At the r2SCAN+rVV10 level, Mo(CO)6 adsorbed on a full inhibitor layer of 2,2,6,6-tetramethyl-3,5-heptanedione (enol) (bound by Hthd + OH* → C11H19O2* + H2O; 1.4 per nm²) on amorphous SiO2 with 4.1 OH per 100 Å² of surface (1.45 nm² cell) (remark: not checked against measurements; one patch of a glass that a learned potential made; the reference layer relaxed to a lower form; the slab has a lower form) shows an E_ads of the molecule (negative = bound) of -0.54 eV.